Computed values

Formula & Symmetry & Method & Density of states within about 0.4 eV of the Fermi level [states/eV per atom] & Spin polarisation near the Fermi level [%] & Largest spin moment on one atom [μB] \\
\hline
W3ReSe8 & P-6m2, hexagonal & PBE+D3(BJ) & 0.246 & 14.66 & 0.281 \\